Calculated properties

With GGA-PBEsol, we obtain for a substitutional P impurity in a sheet of C (1 of 32 replaced) (remark: doubtful) a substitution energy of 2.99 eV.
Calculations on I substituting for Se in Cd4Te3Se (space group P-43m) (1 of 4 replaced) with GGA-PBEsol yield a substitution energy of 0.67 eV.
Calculations on Hf substituting for Zr in ZrAl3 (space group C2/m) (1 of 8 replaced) with AM05 (remark: doubtful: it includes the strain energy of another functional's geometry) yield a substitution energy of 0.38 eV.
Calculations on Sb substituting for Sn (next to 1 S and 5 Se) in TiSn2SSe5 (space group Cm) (1 in 6) with MACE-MPA-0 (machine-learned potential) (remark: doubtful: it includes the strain energy of another functional's geometry) yield a substitution energy of 0.52 eV.
Calculations on C substituting for N (site 1 of 6) in InGa3Al2N6 (space group Cm) (1 of 12 replaced) with SevenNet-0+D3(BJ) (machine-learned potential) yield a substitution energy of 3.24 eV.
With PBE+D3(BJ), we obtain for Cl substituting for S (next to 2 Sn and 1 Ta) in TaSnS2Se2 (space group Pm) (1 in 8) a substitution energy of -0.77 eV.
Calculations on As substituting for S (next to 2 Cd and 2 Zn) in CdZn2S3 (space group I-4m2) (1 of 15 replaced) with r2SCAN+D3(BJ)-ATM (remark: doubtful: it includes the strain energy of another functional's geometry) yield a substitution energy of 2.62 eV.
With PBE+D3(BJ), we obtain for Sn substituting for In (site 4 of 5) in In5GaP3As3 (space group P3m1) (1 in 20) (remark: doubtful: it includes the strain energy of another functional's geometry) a substitution energy of 0.69 eV.
With GGA-PBEsol, we obtain for Al substituting for As in SrMn2As2 (space group P-3m1) (1 in 12) (remark: not the ground state) a substitution energy of 2.44 eV.
Calculations on C substituting for N (site 2 of 4) in YAl3N4 (space group P3m1) (1 in 16) with MACE-MPA-0+D3(BJ) (machine-learned potential) yield a substitution energy of 3.84 eV.
With r²SCAN, we obtain for Sn substituting for Al (next to 6 Al and 6 Nb) in TiNbAlC (space group P-6m2) (1 of 8 replaced) a substitution energy of 0.38 eV.
With PET-OMat-S (machine-learned potential), we obtain for In substituting for Au (6-fold site) in Cs4Au7Sn2 (space group R-3m) (1 of 14 replaced) a substitution energy of 0.60 eV.